1. barium strontium lutetium oxide (Ba2SrLu4O9) (R3, #146): r²SCAN hole mass (harmonic mean over directions) 1.164 m_e, energy of mixing from Ba3Lu4O9 and Sr3Lu4O9 in the R3 structure -11.02 meV/atom
2. Ba2In2O5 (barium indate) (Ima2, #46), zinc-for-indium substitution (6-fold site), 1 of 8 replaced: optPBE-vdW (remark: doubtful: the moment doesn't fit the electron count, so bands are partly filled on this k-mesh) net spin moment of the cell 0.667 μB, largest spin moment on one atom 0.085 μB
3. barium palladium germanide (BaPd2Ge) (P63/mmc, #194): PET-OMat-S (machine-learned potential) lowest optical phonon at the zone centre (negative if imaginary) 25.54 cm⁻¹
4. iron cobalt boride (Fe5Co3B4) (Cm, #8), manganese-for-iron substitution (site 4 of 5), 1 of 15 replaced: r2SCAN+rVV10 density of states within about 0.4 eV of the Fermi level 0.531 states/eV per atom, spin polarisation near the Fermi level -50.11 %, net spin moment of the cell 47.73 μB, largest spin moment on one atom 2.739 μB